Calculated properties

r2SCAN+rVV10 run on tetragonal zirconium trialuminide (001)/tetragonal AlInP2 (001) [zincblende (100)] interface finished: shortest distance across = 2.81 Å, interface dipole = -0.142 eV
r2SCAN+rVV10 with HSE06 band edges run on rhombohedral SmSI (0001) on top of tetragonal nickel fluoride (100) (remark: 4f levels left out) finished: valence offset (film less substrate) = 2.70 eV, conduction offset (film less substrate) = -0.117 eV
r2SCAN meta-GGA run on phi-In2Ag (I4/mcm, no. 140) finished: formation energy = -0.05 eV per atom
r2SCAN+rVV10 with HSE06 band edges run on cubic strontium telluride (100) on top of orthorhombic Ag2BaSnSe4 (001) finished: valence offset (film less substrate) = -0.238 eV, conduction offset (film less substrate) = 1.09 eV
r2SCAN+rVV10 run on tetragonal tin dioxide (100)/cubic Ca3SnO (100) interface finished: work of separation = 1.29 J/m², shortest distance across = 2.24 Å, interface dipole = 3.57 eV
r2SCAN+rVV10 with HSE06 band edges run on trigonal lithium hexafluorozirconate (10-10) on top of rhombohedral alumina (01-12) finished: valence offset (film less substrate) = -3.70 eV, conduction offset (film less substrate) = -2.92 eV
r2SCAN+rVV10 run on cubic YZn (100)/rhombohedral lanthanum aluminate (01-12) interface finished: shortest distance across = 2.11 Å
r2SCAN+rVV10 run on Cm ScAl3N4(010) [wurtzite (11-20)] on F-43m GaAs(110) finished: work of separation = 1.08 J/m², shortest distance across = 1.91 Å, interface dipole = -1.31 eV